DFT results

| Crystal | Symmetry | System | Method | Remark | Result |
|---|---|---|---|---|---|
| In2O3 | Pbcn | Mg on In's site, in the growth that favours it most | r2SCAN with HSE06 band edges | - | formation energy with Fermi level in mid gap 1.69 eV |
| CdCl2-type I2Ni(10-110) | - | I-terminated, with Ni beneath | r2SCAN+U+rVV10 | - | moment within spheres of topmost atoms (Ni) 1.54 μB |
| BiTa7O19 | P-6c2 | interstitial Bi | r2SCAN with HSE06 band edges | further charges may be stable | transition level above valence band (+3/+1) 3.37 eV; transition level below conduction band (+3/+1) 1.05 eV; transition level above valence band (+1/0) 3.58 eV; transition level below conduction band (+1/0) 0.83 eV; transition level above valence band (0/-1) 3.85 eV; transition level below conduction band (0/-1) 0.57 eV |
| CaMo2O8Sr(101) | I-4m2 | Ca-terminated, with 2 O beneath and, on the other side, Sr-terminated, with 2 O beneath | r²SCAN | - | mean surface energy 0.53 J/m²; filled surface states above valence top 0.19 eV; mean tensile surface stress averaged over directions 0.1 N/m |
| Ta2V0.083Mg0.917O6 | P42/mnm | random alloy | r2SCAN+U | - | mean nearest neighbour distances (V–O) 2.11 Å; mean nearest neighbour distances (Mg–O) 2.10 Å |
| Ba2Fe3O8Y(101) | P4/mmm | terminated by a half-occupied layer of O, with O and BaFe beneath | r2SCAN+U | - | moment within spheres of topmost atoms (Fe) 3.62 μB |
| C8H7Co2O6P | Cc | - | r2SCAN+rVV10 | - | nearest neighbours (H–O) 0.97 Å; nearest neighbours (H–C) 1.08 Å; nearest neighbours (C–O) 1.25 Å; nearest neighbours (C–C) 1.38 Å; nearest neighbours (P–O) 1.52 Å; nearest neighbours (Co–O) 1.98 Å |
| Br2Cu3O4Sr2(001) | I4/mmm | terminated by a half-occupied layer of Br, with Sr beneath | r²SCAN | - | surface energy 0.42 J/m² |
| BFN2Sr2 | Pnma | vacancy on the B sublattice, at the chemical potential limit most favorable to the defect | r2SCAN with HSE06 band edges | - | formation energy with Fermi level at valence band top (charge +3) -1.45 eV; formation energy with Fermi level at valence band top (charge +2) -1.66 eV; formation energy with Fermi level at valence band top (charge +1) -0.77 eV; formation energy with Fermi level at valence band top (charge 0) 1.68 eV; formation energy with Fermi level at valence band top (charge -1) 4.46 eV; formation energy with Fermi level at valence band top (charge -2) 8.49 eV |
| Y0.75Pr0.25VO3 | Pnma | chemically disordered alloy | r2SCAN+U | - | mixing energy 9.8 meV/atom; interaction parameter 0.262 eV per shared site; net spin moment without 4f moments 0.40 μB/atom; density 5.79 g/cm³; volume above Vegard's law 0.3 % |
| BaMgO7Si2Sr | P2_1 | Mg-site Li | r2SCAN with HSE06 band edges | further charges may be stable | transition level above valence band (0/-1) 1.90 eV; transition level below conduction band (0/-1) 4.40 eV |
| NaGdSe2 | R-3m | (10-14) surface, ending in NaGdSe2 over NaGdSe2, from the bulk band edges | r2SCAN+rVV10 | - | electron affinity 3.10 eV |